r2SCAN run on wurtzite ZnO, C on the O site, charge 0, Cs symmetry, local vibrational mode: the only one (remark: its lab check passed, but had no case like this; may lie within the host's longitudinal optical band) finished: vibrational frequency in the harmonic approximation = 598 1/cm, harmonic wavenumber for a supercell of 72 lattice sites with single-k-point sampling = 594 1/cm